We ran DFT (r2SCAN) on TaMo₃ [Immm] and found that its N(EF) with SOC is 0.43 per eV per atom.

We ran DFT (r2SCAN) on Ag₅Sn [C2] and found that its N(EF) with SOC is 0.29 per eV per atom.

When ScTaGe [I4/mmm] is calculated with DFT (r2SCAN), the N(EF) with SOC is 0.68 per eV per atom.

When Tb₂Re₃Si₅ [P4/mnc] is calculated with DFT (r2SCAN), the N(EF) with SOC is 0.36 per eV per atom.

When Cu₅AuZn₆ [Cmmm] is calculated with DFT (r2SCAN), the N(EF) with SOC is 0.24 per eV per atom.

We ran DFT (r2SCAN) on ScNi₄Bi [F-43m] and found that its N(EF) with SOC is 1.06 per eV per atom.

We ran DFT (r2SCAN) on La₂Ni₄RhSb₃ [P-4m2] and found that its N(EF) with SOC is 0.94 per eV per atom.

When PrOs₂Si₂ [I4/mmm] is calculated with DFT (r2SCAN), the N(EF) with SOC is 0.47 per eV per atom.

When Y₂ScPtGa₃Ge₂ [Amm2] is calculated with DFT (r2SCAN), the N(EF) with SOC is 0.46 per eV per atom.

We ran r2SCAN+rVV10 on Ba₃Sn₂Sb₄ [C2/m] and found that its N(EF) with SOC is 0.21 per eV per atom.

We ran DFT (r2SCAN) on Sc4NiAu2Zn [R-3m] and found that its N(EF) with SOC is 0.56 per eV per atom.

We ran DFT (r2SCAN) on Ca5YPt6 [Cmmm] and found that its N(EF) with SOC is 0.21 per eV per atom and its spin-orbit-corrected cohesive energy E_coh is 4.73 eV per atom.

When PbCl₃ [Pmmn] is calculated with r2SCAN+rVV10, the N(EF) with SOC is 0.11 per eV per atom.

When LaPt₃Ge [P4mm] is calculated with DFT (r2SCAN), the N(EF) with SOC is 0.58 per eV per atom.

We ran DFT (r2SCAN) on CoPt6Zn5 [Immm] and found that its N(EF) with SOC is 0.30 per eV per atom and its spin-orbit-corrected cohesive energy E_coh is 4.08 eV per atom.

When Ta₅Se₈ [C2/m] is calculated with DFT (r2SCAN), the N(EF) with SOC is 0.23 per eV per atom.

When HfIr₂ [I4₁/amd] is calculated with DFT (r2SCAN), the N(EF) with SOC is 0.64 per eV per atom and the spin-orbit-corrected cohesive energy E_coh is 7.18 eV per atom.

We ran DFT (r2SCAN) on W₂CoRh [I4/mmm] and found that its N(EF) with SOC is 0.52 per eV per atom and its spin-orbit-corrected cohesive energy E_coh is 6.22 eV per atom.

When Sr₃IrCu [Pmmn] is calculated with DFT (r2SCAN), the N(EF) with SOC is 0.27 per eV per atom.

When L21 TbAu₂In is calculated with DFT (r2SCAN), the N(EF) with SOC is 0.38 per eV per atom.

When TiNiAuZn [F-43m] is calculated with DFT (r2SCAN), the N(EF) with SOC is 0.75 per eV per atom.

When Sr2CuAu6Si [R-3m] is calculated with DFT (r2SCAN), the N(EF) with SOC is 0.37 per eV per atom.

We ran DFT (r2SCAN) on Nb₂FePt [P4/mmm] and found that its N(EF) with SOC is 0.67 per eV per atom and its spin-orbit-corrected cohesive energy E_coh is 5.87 eV per atom.

We ran r2SCAN+rVV10 on MnTeS₄ [P2/m] and found that its N(EF) with SOC is 0.05 per eV per atom.